Computed values

r2SCAN+U+rVV10 run on tetragonal Tl2CrBr4 (space group No. 139) finished: D(E_F) = 0.11 per eV per atom
r2SCAN run on rhombohedral ZnAl3 (space group No. 166) finished: D(E_F) = 0.34 per eV per atom
r2SCAN run on BaIr2Si2 (space group I4/mmm) finished: D(E_F) = 0.20 per eV per atom
r2SCAN+U run on trigonal Sr3MnSb2O9 (space group No. 164) finished: D(E_F) = 0.016 per eV per atom
r2SCAN run on tetragonal Y3ScPt12 (space group No. 123) finished: D(E_F) = 0.72 per eV per atom
r2SCAN run on Mg4Rh2In3 (space group C2/m) finished: D(E_F) = 0.43 per eV per atom
r2SCAN run on hexagonal ScHf (space group No. 187) finished: D(E_F) = 1.12 per eV per atom
r2SCAN+rVV10 run on Ba3Pd4Sb4 (space group C2/m) finished: D(E_F) = 0.45 per eV per atom
r2SCAN run on orthorhombic La3Mg4Pt4 (space group No. 71) finished: D(E_F) = 0.54 per eV per atom
r2SCAN run on hexagonal ZrNi6Si4 (space group No. 187) finished: D(E_F) = 0.70 per eV per atom
r2SCAN run on orthorhombic Ni2IrZn (space group No. 65) finished: D(E_F) = 0.77 per eV per atom
r2SCAN run on tetragonal CaY4Se5 (space group No. 87) finished: D(E_F) = 0.44 per eV per atom